Calculated properties

| formula | space group | system | theory | remark | result |
|---|---|---|---|---|---|
| tetragonal Al2TeS2 | #109 | - | r2SCAN+rVV10 | - | √⟨u_c²⟩ of Al at 298 K 0.105 Å; r.m.s. amplitude of thermal vibration of Al transverse to the c-axis at T = 298 K 0.105 Å; √⟨u_c²⟩ of Te at 298 K 0.111 Å; r.m.s. amplitude of thermal vibration of Te transverse to the c-axis at T = 298 K 0.131 Å; √⟨u_c²⟩ of S at 298 K 0.102 Å; r.m.s. amplitude of thermal vibration of S transverse to the c-axis at T = 298 K 0.103 Å |
| hexagonal praseodymium hydroxide | - | conduction electrons | DFT-HSE06 | - | Seebeck coefficient (1e+18 cm⁻³ doping, 300 K) -422 uV/K; Seebeck coefficient (1e+19 cm⁻³ doping, 300 K) -230 uV/K; Seebeck coefficient (1e+20 cm⁻³ doping, 300 K) -78 uV/K |
| tetragonal CrBaSi4O10 | #130 | - | DFT-HSE06 | - | electronic part of the relative permittivity (εel) 2.57; RI 1.60; linear birefringence 0.009; reflectance in the transparent region below the gap 0.054; electronic contribution to the polarizability 18.9 Å³ per formula unit |
| Ba2MgF6 | P-3m1 | - | DFT-r2SCAN | - | √⟨u_c²⟩ of Ba at 298 K 0.083 Å; r.m.s. amplitude of thermal vibration of Ba transverse to the c-axis at T = 298 K 0.089 Å; √⟨u_c²⟩ of Mg at 298 K 0.094 Å; r.m.s. amplitude of thermal vibration of Mg transverse to the c-axis at T = 298 K 0.077 Å; √⟨u_c²⟩ of F at 298 K 0.107 Å; r.m.s. amplitude of thermal vibration of F transverse to the c-axis at T = 298 K 0.115 Å |
| orthorhombic FeGeO | #38 | - | DFT-r2SCAN | has imaginary modes; without LO-TO splitting | highest-frequency Γ mode without LO–TO splitting 451 cm⁻¹ |
| tetragonal Mn3O2F4 | #136 | at 600 kelvin | r2SCAN+U | - | median mean free path of heat-carrying phonons 8.4 nm; median heat-carrier speed 3.1 km s⁻¹; median lifetime of the phonons responsible for heat conduction 2.2 ps |
| tetragonal CdAg2GeS4 | #121 | - | r2SCAN with spin–orbit coupling | The undoped crystal's own electrons and holes change the coefficient by 10 μV/K or more up to 10¹⁸ per cm³ at 900 K, and the second set's often at heavier doping and lower temperature too. Those values hang on the gap, and on giving electrons and holes the same relaxation time. r2SCAN usually makes a gap too narrow. HSE06 gives these bands a gap of 1.63 eV | ratio of a-axis electrical conductivity to relaxation time at 600 K without doping 0.00072 ×10¹⁸ per Ω m s; ratio of a-axis electrical conductivity to relaxation time at 900 K without doping 0.030 ×10¹⁸ per Ω m s; ratio of c-axis electrical conductivity to relaxation time at 600 K without doping 0.00061 ×10¹⁸ per Ω m s; ratio of c-axis electrical conductivity to relaxation time at 900 K without doping 0.025 ×10¹⁸ per Ω m s |
| hexagonal PtMgPr | #189 | - | DFT-r2SCAN | - | upper limit of the phonon spectrum 277 cm⁻¹; arithmetic mean of the phonon frequencies 129 cm⁻¹; Debye temperature θD from the average phonon frequency 248 K; largest gap in the phonon spectrum 78 cm⁻¹; ZPVE 24.1 meV atom⁻¹; constant-volume specific heat (Cv, 298 K) 0.199 J/(g K) |